Crystal, Symmetry, System, Method, Average DOS within approximately ±0.4 eV of the Fermi level [states/eV per atom]
Ta4MoS3Se7, "R3m, No. 160", "point defect V_Se× (site 6 of 7), periodic cell with 45 atoms", rev-vdW-DF2, 0.516